First-principles data

Fe6AlSi (P4/mmm); hybrid DFT (HSE06) (remark: doubtful: it relaxed to a cell whose proportions differ from the given one's by over 8%); formation energy: -0.18 eV per atom